First-principles data

Formula  Space group  System  Method  Remark  Result
orthorhombic Au3 In2 Pd6 Sb1  Immm, orthorhombic  -  r²SCAN  -  average DOS within approximately ±0.4 eV of the Fermi level 0.389 states/eV per atom
UB12  Fm-3m  (001) surface, 3.7 Å film  GGA-PBEsol  -  average DOS within approximately ±0.2 eV of the Fermi level 0.661 states/eV per atom
rhombohedral Hf3 N7 Ti4  R3m, rhombohedral  O atom occupying a N lattice site (site 1 of 7), 4.76% O-doped  r²SCAN  -  cell length a 3.096 Å; unit-cell edge length c 52.89 Å; avg. dopant–NN distance (6 neighbors) 2.294 Å; relative change in mean atomic volume 0.180 %
tetragonal Fe1 K2 O6 Ti1  P4mm, tetragonal  neutral O monovacancy (next to 1 Ti), 40 atoms/cell  r²SCAN  -  maximum local spin moment 3.323 Bohr magnetons
orthorhombic BrCl (bromine monochloride)  Cmcm, orthorhombic  -  TASK  -  computed band gap 2.30 eV
(10-11) trigonal Bi2 Hg1 surface  P-3m1, trigonal  thickness t = 9.4 Å  GGA-PBEsol  -  work function φ 4.04 eV
hexagonal Cu2 Rh3 Y1  P6/mmm, hexagonal  neutral Y monovacancy, relative to the pure elements, supercell of 36 atoms  SevenNet-l3i5 (machine-learned potential)  -  formation energy E_f 4.99 eV
(10-10) trigonal Cl6 Cr1 Na1 Tl2 surface  P-3m1, trigonal  thickness t = 17.9 Å  r²SCAN+rVV10  -  ionization potential (IP) 6.60 eV
Ta4CuGa  P4/mcc  -  HISS  -  average DOS within approximately ±0.4 eV of the Fermi level 0.525 states/eV per atom
monoclinic O6 Si1 Sn1 Zn2  C2, monoclinic  Pb atom occupying a Sn lattice site, 1 out of 4  MS0  -  computed largest gap near EF 1.833 eV; computed E_gap (HOMO-LUMO) 1.833 eV
orthorhombic Ag1 Ca6 Pd5  Cmmm, orthorhombic  -  GGA-PBEsol  -  enthalpy of formation -0.57 eV/atom
(010) orthorhombic Ir1 La2 Mg4 Rh1 surface  Amm2, orthorhombic  thickness t = 6.2 Å  r²SCAN+SOC  -  computed band gap 0.00 eV
monoclinic Cd1 S3 Te1 Zn3  Cm, monoclinic  neutral Cd self-interstitial, 32 atoms/cell  DSH  -  computed largest gap near EF 1.390 eV; computed E_gap (HOMO-LUMO) 1.390 eV
(11-20) rhombohedral Ca1 La1 P1 Te1 surface  R3m, rhombohedral  thickness t = 15.1 Å  r²SCAN  -  computed direct gap Eg,dir 1.029 eV
Pb2CdSSe2  Imm2  (100) surface, 10.3 Å film  r²SCAN  -  mean nearest-neighbour distance 2.787 Å; vertical distance between the film's topmost and bottommost nuclei 8.527 Å; minimum interatomic distance 2.587 Å
triclinic As2 Bi3 Sb1 Y6  P-1, triclinic  neutral Y monovacancy (next to 3 As and 3 Bi), 36 atoms/cell  GGA-PBEsol  -  average DOS within approximately ±0.4 eV of the Fermi level 0.302 states/eV per atom
(100) tetragonal Br2 Cl4 Cs2 Te1 surface  I4/mmm, tetragonal  thickness t = 7.5 Å  PBEsol+D3(BJ)  -  electron affinity χ 3.64 eV
BaVO3Cl  Pnma  F substituting for O (2-fold site), 1 in 24  HSE06  -  computed largest gap near EF 2.738 eV; computed E_gap (HOMO-LUMO) 2.738 eV; cell spin magnetic moment 1 Bohr magnetons; maximum local spin moment 0.808 Bohr magnetons
cubic Cu3 Ni1 Te4  P-43m, cubic  -  GGA-PBEsol  -  volume per atom 22.3 Å³/atom
trigonal Al3 Ir2  P-3m1, trigonal  neutral Al self-interstitial, 45-atom supercell, Al-rich conditions  optB88-vdW  doubtful: it includes the strain energy of another functional's geometry  formation energy E_f -0.73 eV
monoclinic Ni3 Pd1 Pt1  Pm, monoclinic  -  HSE06  doubtful: it includes the strain energy of another functional's geometry  ΔE_mix vs. Pm Pt2Ni3 and Pm Pd2Ni3 3.553 meV atom⁻¹
Ti5CuAl4  P4/mmm  neutral Cu vacancy, 40-atom cell  GAM  -  average DOS within approximately ±0.4 eV of the Fermi level 0.982 states/eV per atom
monoclinic Ga5 Ti5 Zn2  C2/m, monoclinic  Ta atom occupying a Ti lattice site (next to 6 Ga, 2 Ti and 4 Zn), 10% Ta-doped  AM05  -  average DOS within approximately ±0.4 eV of the Fermi level 0.589 states/eV per atom
monoclinic Li2 Mg1 S2 Se2 Zr1  P2/m, monoclinic  -  GW (G0W0@HSE06)  -  computed band gap 1.85 eV